First-principles data

PET-MAD-S 1.6 (machine-learned potential) run on SnSbSe (Pmn21) finished: lowest optical phonon at the zone centre (negative if imaginary) = 22.92 cm⁻¹
GGA-PBEsol run on SnCuAg2S4 (Fmm2, no. 42) finished: transverse speed of sound in a polycrystal = 1.859 km/s, elastic Debye temperature = 225.2 K
PET-OMat-S (machine-learned potential) run on Li3H3As2 (Pm) finished: energy of formation = -0.28 eV per atom
GGA-PBEsol run on Hg5Se2Te3 (R3m, no. 160), +0.75% [1-100] uniaxial strain (remark: without LO-TO splitting) finished: top optical phonon = 164 cm⁻¹